Calculated properties

Within MACE-MPA-0 (machine-learned potential), Br replacing S (Br_S) (site 3 of 7) in TaMo₃S₇Se (P3m1, #156) (1 in 28) (remark: doubtful: it includes the strain energy of another functional's geometry) is found to have a substitution energy of 0.31 eV.

Within HSE, Au₃GeSb (P-1, #2) (remark: doubtful: it includes the strain energy of another functional's geometry) is found to have a formation energy of 0.07 eV/atom.

Al replacing Sn (Al_Sn) in Mo₃SnS₆Se₂ (P3m1, #156) (1 in 4) was studied in r²SCAN (remark: doubtful: it includes the strain energy of another functional's geometry), where its substitution energy equals -2.09 eV.

Mg₂La₃In intermetallic (P4/mmm, #123) was studied in r2SCAN+rVV10, where its formation energy equals -0.28 eV/atom.

Pt₅Ag₃ intermetallic (Cmmm, #65) was studied in r²SCAN, where its formation energy equals 0.01 eV/atom.

A neutral Si antisite on the Te site (Si_Te) (next to 2 Cu and 2 Si) in Cu₂SiTe₃ (Cm, #8) (30-atom cell, from the pure elements) was studied in HSE (remark: doubtful: it includes the strain energy of another functional's geometry), where its formation energy equals 1.76 eV.

Sc7WSi16 (C2) (middle pair) was studied in r2SCAN+SOC (remark: doubtful: it includes the strain energy of another functional's geometry), where its interaction energy of the pair (negative for attraction) equals 0.178 eV.

Within SevenNet-l3i5 (machine-learned potential), Lu₃NiPd₂Pb₃ intermetallic (P-6, #174) is found to have a shear modulus (Hill average) of 21.05 GPa, a Young's modulus (Hill average) of 58.41 GPa, a highest zone-centre vibration of the computed cell of 152.0 cm⁻¹, an energy of mixing from LuNiPb and LuPdPb in the P-62m structure of 12.48 meV/atom, a Poisson's ratio (Hill average) of 0.387 and a longitudinal speed of sound in a polycrystal of 3.081 km/s.

A (001)-oriented surface of Au₆Ag₅In intermetallic (Immm, #71) (12.2 Å film) was studied in PET-MAD-S 1.6 (machine-learned potential), where its surface energy equals 1.07 J/m2.

A (100)-oriented surface of magnesium cadmium zinc sulfide Mg₂CdZn₂S₅ (I-4m2, #119) (7.8 Å film) was studied in HSE, where its electron affinity equals 3.33 eV.

NaF3 (R-3m) was studied in vdW-DF2, where its mean electron effective mass equals 1.83 m_e.

Sb substituting for Se (site 1 of 4) in In3GaSe4 (P-6m2) (1 in 24) was studied in HSE06+D3(BJ), where its computed widest gap near the Fermi level equals 0.486 eV, its computed gap between filled and empty levels equals 0.034 eV and its largest spin moment on one atom equals 0.227 μB.

Within GGA-PBEsol, a (100)-oriented surface of MnFe₇ intermetallic (I4/mmm, #139) (5.9 Å film) (remark: doubtful) is found to have a work function of 4.97 eV.

Within r2SCAN+SOC, a (100)-oriented surface of Sc₃Pt₂Al intermetallic (Immm, #71) (7.1 Å film) is found to have a work function of 3.48 eV.

Within r2SCAN+SOC, a neutral Pd vacancy defect (Vac_Pd) (site 2 of 2) in Mg₄Pd₃Au intermetallic (R-3m, #166) (32-atom cell) is found to have a density of states within about 0.4 eV of the Fermi level of 0.343 states/eV per atom.

CaNi₂SiAs(100) surface (I4mm, #107) (7.9 Å film) was studied in r2SCAN+rVV10 (remark: doubtful: it includes the strain energy of another functional's geometry), where its surface energy equals 1.49 J/m2.